* Th2N2Te (space group I4/mmm, tetragonal): r2SCAN volumetric mass density 9.26 g/cm³, energy relative to competing phases -365 meV atom⁻¹, cohesive energy 6.81 eV atom⁻¹ [measured: density = 9.44 g/cm³ ((Na0.25Bi0.75)2O2Cl type, X-ray density)]
* GdMgSn (space group I4/mmm): r2SCAN volumetric mass density 6.38 g/cm³, energy relative to competing phases -57 meV atom⁻¹, cohesive energy 3.65 eV atom⁻¹, N(EF) 0.33 per eV per atom
* HfZr2C3 (space group P-3m1, trigonal): r2SCAN volumetric mass density 8.53 g/cm³, energy relative to competing phases 3 meV atom⁻¹, cohesive energy 7.79 eV atom⁻¹, N(EF) 0.13 per eV per atom
* ordered CdSiAs0.5P1.5 (space group C2, monoclinic): r2SCAN volumetric mass density 4.26 g/cm³, energy relative to competing phases 3 meV atom⁻¹, cohesive energy 3.33 eV atom⁻¹
* Ti2NiSi2 (space group C2/m, monoclinic): r2SCAN volumetric mass density 5.06 g/cm³, energy relative to competing phases 32 meV atom⁻¹, cohesive energy 5.48 eV atom⁻¹, N(EF) 0.67 per eV per atom
* Cu3Co3Te2O12 (space group I213, cubic): r²SCAN+U volumetric mass density 6.14 g/cm³, energy relative to competing phases 4 meV atom⁻¹
* Ta3O8 (space group Pmma, orthorhombic): r²SCANh volumetric mass density 7.59 g/cm³, energy relative to competing phases 118 meV atom⁻¹
* MnSn2 (space group I4/mcm): r2SCAN volumetric mass density 7.65 g/cm³, energy relative to competing phases 48 meV atom⁻¹, cohesive energy 3.21 eV atom⁻¹, N(EF) 0.36 per eV per atom
* BiCuOSe (space group P4/nmm, tetragonal): r2SCAN volumetric mass density 8.81 g/cm³, energy relative to competing phases -8 meV atom⁻¹, cohesive energy 3.61 eV atom⁻¹ [measured: density = 8.9 g/cm³ (ZrCuSiAs type, 298 K, theoretical density from lattice parameters)]
* ordered Sr0.25Ca0.75RuO3 (space group Pm, monoclinic): r2SCAN volumetric mass density 5.78 g/cm³, energy relative to competing phases 8 meV atom⁻¹, cohesive energy 5.42 eV atom⁻¹, N(EF) 0.34 per eV per atom
* BaZn2O3 (space group Immm, orthorhombic): r2SCAN volumetric mass density 6.59 g/cm³, energy relative to competing phases 23 meV atom⁻¹, cohesive energy 4.28 eV atom⁻¹
* BaGeSe3 (space group Cmce, orthorhombic): r²SCAN+rVV10 volumetric mass density 5.14 g/cm³, energy relative to competing phases 45 meV atom⁻¹, cohesive energy 4.06 eV atom⁻¹ [measured: BaGeSe3 (Pnnm): density = 4.93 g/cm³ (single crystal, X-ray density, X-ray diffraction)]
* LaMgAg (space group P-62m, hexagonal): r2SCAN volumetric mass density 5.71 g/cm³, energy relative to competing phases -18 meV atom⁻¹, cohesive energy 3.11 eV atom⁻¹, N(EF) 1.04 per eV per atom
* kesterite Cu2ZnGeS4 (space group I-4, tetragonal): r²SCAN+rVV10 volumetric mass density 4.46 g/cm³, energy relative to competing phases -7 meV atom⁻¹, cohesive energy 3.86 eV atom⁻¹ [measured: Cu2ZnGeS4 (orthorhombic, Pmn21): density = 4.37 g/cm³ (experimental density)]
* ordered Mg0.5Zn0.5Fe2O4 (space group F-43m, cubic): r²SCAN+U volumetric mass density 4.84 g/cm³, energy relative to competing phases 20 meV atom⁻¹
* ScHf5N6 (space group C2/m, monoclinic): r2SCAN volumetric mass density 12.26 g/cm³, energy relative to competing phases 14 meV atom⁻¹, cohesive energy 7.35 eV atom⁻¹, N(EF) 0.28 per eV per atom
* Sr2Ca2P2O (space group I4/mmm, tetragonal): r2SCAN volumetric mass density 3.37 g/cm³, energy relative to competing phases -78 meV atom⁻¹, cohesive energy 4.41 eV atom⁻¹
* Nd5Ru2O12 (space group C2/m): r2SCAN volumetric mass density 6.71 g/cm³, energy relative to competing phases -34 meV atom⁻¹
* MgInGaTe4 (space group I-4): r²SCAN+rVV10 volumetric mass density 5.12 g/cm³, energy relative to competing phases -1 meV atom⁻¹, cohesive energy 3.09 eV atom⁻¹
* Fe5CoAl6 (space group Cmmm, orthorhombic), no spin: r2SCAN volumetric mass density 6.04 g/cm³, cohesive energy 4.29 eV atom⁻¹, N(EF) 1.248 per eV per atom
* Co9FeO20 (space group P-1, triclinic): r²SCAN+U+rVV10 volumetric mass density 5.02 g/cm³, energy relative to competing phases 220 meV atom⁻¹
* CaLaFeWO6 (space group P1): r²SCAN+U volumetric mass density 6.84 g/cm³, energy relative to competing phases 51 meV atom⁻¹
* Na4Al3Si3O12(OCN) (space group Ccc2, orthorhombic): r2SCAN volumetric mass density 2.27 g/cm³, energy relative to competing phases 10 meV atom⁻¹, cohesive energy 5.81 eV atom⁻¹
* bcc Cr, no spin: r2SCAN volumetric mass density 7.63 g/cm³, cohesive energy 3.21 eV atom⁻¹, N(EF) 0.583 per eV per atom [measured: Cr (Im-3m): cohesive energy = 95 kcal/mol (298 K); Cr (bcc, Im-3m): density = 7.2 g/cm³ (293 K)]